Computed values

compound  system  method  remark  molecular adsorption energy (negative if bound) [eV]
TiN(111) covered by a complete O layer continuing the N sublattice, with H on one third of the O atoms  bis(ethylbenzene)molybdenum adsorbed, 1.62 nm² cell  RPBE//r²SCAN+rVV10  not checked against measurements  0.31
amorphous HfO2 with 6.7 OH per nm²  ZrCl4 adsorbed on a full inhibitor layer of (dimethylamino)trimethylsilane (bound by SiMe3(NMe2) + H* → SiC3H9* + C2H7N; 2.5 per nm²), 1.19 nm² cell  optB88-vdW//r²SCAN+rVV10  not checked against measurements; one patch of a glass that a learned potential made  -1.12
amorphous SiO2 with 4.1 OH per nm²  tricarbonyl(trimethylenemethane)ruthenium adsorbed on a full inhibitor layer of phenylphosphonic acid (bound by PhPO3H2 + OH* → PC6H6O3* + H2O; 3.4 per nm²), less one molecule per cell,, 1.45 nm² cell  r²SCAN+rVV10  not checked against measurements; one patch of a glass that a learned potential made; the slab has a lower form  -0.81
bare tungsten(110)  H2 adsorbed on a full inhibitor layer of aniline (bound by aniline → C6H6N* + ½ H2; 2.7 per nm²), 1.48 nm² cell  optB88-vdW//r²SCAN+rVV10  r2SCAN+rVV10 missed its lab check on layers' densities and losses  -0.09
bare Ru(0001)  tricarbonyl(trimethylenemethane)ruthenium adsorbed on a full inhibitor layer of (dimethylamino)trimethylsilane (bound by SiMe3(NMe2) → SiC5H14N* + ½ H2; 1.9 per nm²), 1.57 nm² cell  r²SCAN+rVV10  not checked against measurements; it binds more strongly between the inhibitors  -0.45